First-principles data

Formula & System & Functional & Remark & Electron work function [eV] \\
\hline
InAsS$_{4}$ & 2D sheet, ε$_{biax}$ = +1% in plane & PBE+D3 & - & 6.21 \\
Nb2CS2 & sheet, +3% uniaxial strain along a shortest lattice vector & PBEsol & - & 5.62 \\
GeSe2 & sheet & PBEsol & - & 5.72 \\
TaWTe$_{4}$ & 2D sheet, ε$_{biax}$ = +1% in plane & LDA+SOC & - & 5.09 \\
WZrSe$_{4}$ & 2D sheet & PBEsol & - & 5.59 \\
C & 2D sheet & WC & - & 4.32 \\
NbS$_{2}$ & 2D sheet, same cell size and shape as NbSe$_{2}$ & PBE & - & 6.14 \\
GeIn$_{2}$STe$_{3}$ & 2D sheet & LDA & doubtful & 5.23 \\
HgGaSSe & 2D sheet, ε$_{biax}$ = +1% in plane & r2SCAN & doubtful & 6.21 \\
SnSeTe & 2D sheet & LDA & - & 5.32 \\
Ti$_{2}$SSe$_{3}$ & 2D sheet, uniaxial strain ε$_{yy}$ = -0.75%, y in-plane and ⊥ shortest lattice vector & PBE & - & 5.29 \\
TiSnSe4 & sheet, +0.75% biaxial strain in its plane & PBE & - & 5.67 \\